Computed values

| Compound | System | Theory | Remark | Vertical PL energy, valence band hole captured by the defect at q = -1 [eV] | Vertical photoionization energy for hole emission from charge state 0 [eV] |
|---|---|---|---|---|---|
| baddeleyite-type HfO2 | Cu-on-Hf substitution (Cu_Hf), total magnetization (μB): 1 for q = 0, 2 for q = -1, metastable minimum for q = -1 | DD-r2SCAN | the same atoms are lower as another defect; the host also self-traps holes; such values missed their lab check | 0.38 | 2.72 |